compound & space group & case & theory & remark & result \\
\hline
AlB2-type yttrium disilicide & - & platinum dopant on a silicon site (Pt$_{Si}$), 1-in-16 replacement & optB88-vdW & - & density of states within about 0.4 eV of the Fermi level 0.425 states/eV per atom \\
Sr2IrCoSi2 & P-4m2 & Ru substituting for Ir, 1 in 4 & r2SCAN meta-GGA & - & density of states within about 0.4 eV of the Fermi level 0.519 states/eV per atom \\
Hf$_{4}$CuZn$_{3}$ & P4/mmm & neutral antisite hafnium on the copper sublattice (Hf$_{Cu}$), simulation box of 32 atoms & GGA-PBEsol & - & density of states within about 0.4 eV of the Fermi level 0.752 states/eV per atom \\
6R-tantalum(IV) selenide & - & ruthenium dopant on a tantalum site (Ru$_{Ta}$) (site 1 of 2), 1-in-8 replacement & DFT-LDA & doubtful: the cells may differ in a second way, such as a distortion that only some of them made, so their differences needn't come from the stated change & density of states within about 0.4 eV of the Fermi level 0.440 states/eV per atom \\
Ti5Al2CN2 & R-3m & Bi substituting for Ti (next to 6 N), 1 in 20 & GGA-PBEsol & - & density of states within about 0.4 eV of the Fermi level 0.454 states/eV per atom \\
ordered RuGe$_{0.25}$Si$_{0.75}$ & P4/mmm & gallium dopant on a germanium site (Ga$_{Ge}$), 1-in-4 replacement & r2SCAN+SOC & - & density of states within about 0.4 eV of the Fermi level 0.160 states/eV per atom \\
WNi$_{4}$ & C2/m & gold dopant on a nickel site (Au$_{Ni}$), 1-in-24 replacement & SG4 & - & density of states within about 0.4 eV of the Fermi level 0.978 states/eV per atom \\
Mn3Ge & Pm-3n & - & GGA-PBEsol & - & density of states within about 0.4 eV of the Fermi level 1.446 states/eV per atom; spin polarisation near the Fermi level 33.26 %; shear modulus (Hill average) 84.31 GPa; Young's modulus (Hill average) 226.7 GPa; elastic constant C11 376.1 GPa; elastic constant C12 175.5 GPa \\
Ti12InSn3 & Pmmm & neutral Ti vacancy (site 1 of 5), 32-atom cell & r2SCAN meta-GGA & - & density of states within about 0.4 eV of the Fermi level 1.356 states/eV per atom \\
YScSb$_{2}$ & P$\bar{3}$m1 & neutral vacancy on the scandium sublattice (V$_{Sc}$), simulation box of 36 atoms & r2SCAN meta-GGA & - & density of states within about 0.4 eV of the Fermi level 0.304 states/eV per atom \\
ZrGaAl$_{2}$ & I4/mmm & neutral antisite gallium on the aluminum sublattice (Ga$_{Al}$), simulation box of 36 atoms & PBEsol+SOC & - & density of states within about 0.4 eV of the Fermi level 0.329 states/eV per atom \\
TaNbNi & Fmmm & Mn substituting for Ni, 1 in 12 & r2SCAN+SOC & - & density of states within about 0.4 eV of the Fermi level 0.920 states/eV per atom \\
Nb$_{13}$Au$_{3}$ & Pmmm & neutral antisite gold on the niobium sublattice (Au$_{Nb}$) (site 3 of 6), simulation box of 32 atoms & optPBE-vdW & - & density of states within about 0.4 eV of the Fermi level 1.033 states/eV per atom \\
NiPt & P2/m & neutral vacancy on the platinum sublattice (V$_{Pt}$) (site 2 of 3), simulation box of 36 atoms & r2SCAN meta-GGA & - & density of states within about 0.4 eV of the Fermi level 0.948 states/eV per atom; spin polarisation near the Fermi level -52.47 %; net spin moment of the cell 21.07 μB; largest spin moment on one atom 1.016 μB \\
A15 Nb3Pt & Pm-3n & V substituting for Pt, 1 in 8 & GGA-PBEsol & - & density of states within about 0.4 eV of the Fermi level 0.995 states/eV per atom \\
Sc3Ga & Pm-3m & neutral Ga vacancy, 32-atom cell & GAM & - & density of states within about 0.4 eV of the Fermi level 1.482 states/eV per atom \\
ScHfN$_{2}$ & P4/mmm & bismuth dopant on a hafnium site (Bi$_{Hf}$), 1-in-8 replacement & r2SCAN meta-GGA & - & density of states within about 0.4 eV of the Fermi level 0.207 states/eV per atom \\
La$_{6}$NiSn$_{2}$ & P31m & neutral vacancy on the tin sublattice (V$_{Sn}$), simulation box of 27 atoms & TASK & doubtful: the cells may differ in a second way, such as a distortion that only some of them made, so their differences needn't come from the stated change & density of states within about 0.4 eV of the Fermi level 0.878 states/eV per atom \\
β-molybdenum diboride & R$\bar{3}$m & zinc dopant on a molybdenum site (Zn$_{Mo}$), 1-in-8 replacement & HSE06 hybrid DFT & - & density of states within about 0.4 eV of the Fermi level 0.176 states/eV per atom \\
Mg$_{2}$LaZn$_{3}$ & P6/mmm & - & HSE12 & - & density of states within about 0.4 eV of the Fermi level 0.326 states/eV per atom \\
MnP-type palladium monogermanide & - & - & r2SCAN meta-GGA & - & density of states within about 0.4 eV of the Fermi level 0.269 states/eV per atom \\
Sr$_{2}$CaTaO$_{6}$ & P2$_{1}$/c & barium dopant on a calcium site (Ba$_{Ca}$), 1-in-4 replacement & GGA-PBEsol & - & density of states within about 0.4 eV of the Fermi level 0.826 states/eV per atom \\
AgCu$_{4}$Al$_{3}$ & P3m1 & gold dopant on a copper site (Au$_{Cu}$) (next to 6 Al and 6 Cu), dopant: Au, 25% & HSE06 hybrid DFT & - & density of states within about 0.4 eV of the Fermi level 0.244 states/eV per atom \\
Co$_{11}$Cu$_{3}$ & P$\bar{6}$m2 & gold dopant on a copper site (Au$_{Cu}$) (site 1 of 2), dopant: Au, 11.1% & GGA-PBEsol & - & density of states within about 0.4 eV of the Fermi level 0.965 states/eV per atom; spin polarisation near the Fermi level -49.23 %; net spin moment of the cell 51.54 μB; largest spin moment on one atom 1.630 μB \\
Sc$_{5}$CoZn$_{4}$ & P4/mmm & aluminum dopant on a zinc site (Al$_{Zn}$) (8-fold site), 1-in-16 replacement & GGA-PBEsol & - & density of states within about 0.4 eV of the Fermi level 0.765 states/eV per atom; spin polarisation near the Fermi level 0.18 %; largest spin moment on one atom 0.643 μB \\
WSnS$_{2}$Se$_{2}$ & P$\bar{6}$m2 & indium dopant on a tin site (In$_{Sn}$), 1-in-4 replacement & r2SCAN+D3(BJ) & - & density of states within about 0.4 eV of the Fermi level 0.242 states/eV per atom \\
Mo$_{3}$VSe$_{7}$Te & P3m1 & - & DFT-LDA & - & density of states within about 0.4 eV of the Fermi level 0.302 states/eV per atom; largest spin moment on one atom 0.000 μB; spin polarisation near the Fermi level -4.87 % \\
Y$_{4}$PtAu$_{3}$ & Pmm2 & - & r2SCAN meta-GGA & - & density of states within about 0.4 eV of the Fermi level 0.648 states/eV per atom \\
NbW3MoC5 & P3m1 & neutral Mo vacancy, 40-atom cell & LAK & - & density of states within about 0.4 eV of the Fermi level 0.275 states/eV per atom \\
Hf2ZrNbS8 & P3m1 & - & HSE06+D3(BJ) & - & density of states within about 0.4 eV of the Fermi level 0.174 states/eV per atom \\
LaScAl$_{2}$ & Fm$\bar{3}$m & - & r2SCAN meta-GGA & - & density of states within about 0.4 eV of the Fermi level 0.442 states/eV per atom \\
Hf5Nb3CN7 & Pm & neutral C interstitial, 32-atom cell & vdW-DF-cx & - & density of states within about 0.4 eV of the Fermi level 0.330 states/eV per atom \\